Calculated properties

formula, case, method, remark, isotropic ¹⁹⁹Hg hyperfine coupling a [MHz], axial ¹⁹⁹Hg hyperfine coupling b (A∥ = a + 2b) [MHz]
hexagonal GaN, "Hg_{Ga}, charge +1, spin 1, about Cs symmetry, nucleus: Hg with 4 N at 2.12 to 2.29 Å, part of the defect, 2.28 Å from the atom with the most spin", HSE06, the isotropic part lacks core polarization, -1572, -40.0